formula	space group	theory	remark	energy of mixing from Hg2Zn3Se4Te and Hg2Zn3S4Te in the R3m structure [meV/atom]
Hg₂Zn₃SeS₃Te	#6	HSE06 hybrid DFT	doubtful: it includes the strain energy of another functional's geometry	-0.905